Computed values

We ran r²SCAN on the (111) surface of Cu2CdSiSeS3 (Cm) (ending in S over Si and, on the other side, ending in Cu over S) and found that its averaged surface energy E_surf is 0.50 J m⁻² and its mean tensile surface stress τ (in-plane average) is 0.2 N/m.

When a random alloy of CuAl0.75In0.25S2 (I-42d) is calculated with HSE, the theoretical bandgap is 2.41 eV.

We ran r²SCAN on olivine-type Ca2SiS4 and found that its formation enthalpy is -1.77 eV/atom.

When the point defect V_S in CsCuS4 (P2_12_12_1) (site 4a at 0.18 0.9 0.1) is calculated with r2SCAN+rVV10 with HSE06 band edges (remark: further charges may be stable), the no. of unpaired e⁻ (charge 0) is 0.00, the no. of unpaired e⁻ (charge -1) is 1 and the no. of unpaired e⁻ (charge -2) is 0.00.

We ran r²SCAN on a substitutionally disordered alloy of Al4C1.875Si1.125 (P1) (remark: The cell didn't keep the structure that is given, since its atoms moved up to 1.7 Å from their sites and it was strained by 4%, so its values are those of a distorted form) and found that its formation enthalpy is 0.08 eV/atom.

When the AgBS2 (102) surface (I-42d) (terminated by S over Ag2B2S2) is calculated with r²SCAN, the γ_surf is 0.30 J m⁻².

We ran r2SCAN on a learned potential's paths on Al vacancy migration in YbPd2Al3 (P6/mmm) (path: the easiest that leads in all three directions) and found that its energy barrier for 3D migration is 0.91 eV.

We ran r2SCAN+rVV10 with HSE06 band edges on the point defect V_P in Ba2In5P5 (Pnma) (site 4c at 0.38 0.25 0.51, in the growth that favours it most) and found that its formation energy E_f of the defect with charge +1 for a Fermi level at the top of the valence band is 1.36 eV.